Sc2In4O9 in P-3c1; DFT (PBEsol); net magnetic moment μ: 0.0 Bohr magnetons per atom
hexagonal Mg₅Sr(0001) surface in P6₃/mmc; r2SCAN meta-GGA; E_surf: 0.6 J/m^2